Computed values

fluorite-type nickel disilicide, under 6 GPa by GFN1-xTB (tight binding) (remark: without LO-TO splitting) -> highest optical phonon frequency at Γ 234 cm-1
C15 Au₂Na by PET-OMAD-S (machine-learned potential) (remark: without LO-TO splitting) -> highest optical phonon frequency at Γ 205 cm-1